compound, space group, theory, result
Bi3Al5O12, Ia-3d, r²SCAN + SOC, valence spin splitting 0.00 meV; valence spin splitting coefficient α 0.00 eV Å; conduction spin splitting 0.00 meV; conduction spin splitting coefficient α 0.00 eV Å
LaBN2, P-1, r²SCAN + SOC, valence spin splitting 0.00 meV; valence spin splitting coefficient α 0.00 eV Å; conduction spin splitting 0.00 meV; conduction spin splitting coefficient α 0.00 eV Å
LiTl2AsF6, Fm-3m, r²SCAN + SOC, valence spin splitting 0.00 meV; valence spin splitting coefficient α 0.00 eV Å; conduction spin splitting 0.00 meV; conduction spin splitting coefficient α 0.00 eV Å
Tl2ZnI4, P21, r²SCAN + SOC, valence spin splitting 130 meV; conduction spin splitting 75 meV; conduction spin splitting coefficient α 0.71 eV Å
Na4TlIn3O8, R-3m, r²SCAN + SOC, valence spin splitting 0.00 meV; valence spin splitting coefficient α 0.00 eV Å; conduction spin splitting 0.00 meV; conduction spin splitting coefficient α 0.00 eV Å
Sr5Sn2P6, Pbam, r²SCAN + SOC, valence spin splitting 0.00 meV; valence spin splitting coefficient α 0.00 eV Å; conduction spin splitting 0.00 meV; conduction spin splitting coefficient α 0.00 eV Å
C16H12N4O2S, P-1, r²SCAN + SOC, valence spin splitting 0.00 meV; valence spin splitting coefficient α 0.00 eV Å; conduction spin splitting 0.00 meV; conduction spin splitting coefficient α 0.00 eV Å
Ga3AsS3, Cm, r²SCAN + SOC, valence spin splitting 0.00 meV; valence spin splitting coefficient α 0.13 eV Å; conduction spin splitting 0.00 meV; conduction spin splitting coefficient α 0.05 eV Å
AcO(OH), P21, r²SCAN + SOC, valence spin splitting 25 meV; conduction spin splitting 0.00 meV
Rb2MgZr2Se6, C2/m, r²SCAN + SOC, valence spin splitting 0.00 meV; valence spin splitting coefficient α 0.00 eV Å; conduction spin splitting 0.00 meV; conduction spin splitting coefficient α 0.00 eV Å
Ba3SrBe2O6, P-3m1, r²SCAN + SOC, valence spin splitting 0.00 meV; valence spin splitting coefficient α 0.00 eV Å; conduction spin splitting 0.00 meV; conduction spin splitting coefficient α 0.00 eV Å
YCo3O6, C2/m, r²SCAN + SOC, valence spin splitting 0.00 meV; valence spin splitting coefficient α 0.00 eV Å; conduction spin splitting 0.00 meV; conduction spin splitting coefficient α 0.00 eV Å
AgTa3O8, P21/c, r²SCAN + SOC, valence spin splitting 0.00 meV; valence spin splitting coefficient α 0.00 eV Å; conduction spin splitting 0.00 meV; conduction spin splitting coefficient α 0.00 eV Å
Na3YBr6, P21/c, r²SCAN + SOC, valence spin splitting 0.00 meV; valence spin splitting coefficient α 0.00 eV Å; conduction spin splitting 0.00 meV; conduction spin splitting coefficient α 0.00 eV Å
Sc(SO4)Cl, P4/nmm, r²SCAN + SOC, valence spin splitting 0.00 meV; valence spin splitting coefficient α 0.00 eV Å; conduction spin splitting 0.00 meV; conduction spin splitting coefficient α 0.00 eV Å
C14H9CuN6S, P-1, r²SCAN + SOC, valence spin splitting 0.00 meV; valence spin splitting coefficient α 0.00 eV Å; conduction spin splitting 0.00 meV; conduction spin splitting coefficient α 0.00 eV Å